* Y₂CI₂ (R3̄m): HSEsol calculated smallest direct gap 1.530 eV
* K₂LaO₆At (Fm3̄m), (110) surface plane, 9.2 Å thick film: r2SCAN meta-GGA calculated smallest direct gap 0.678 eV
* silver gold aluminum oxide AgAuAl₂O₄ (P6̄m2), (112̄0) surface plane, 4.3 Å thick film: HSE12s calculated smallest direct gap 1.833 eV
* In4AlP2Sb3 (Cm), (010) surface, 6.5 Å film: HSE06 hybrid DFT calculated smallest direct gap 1.059 eV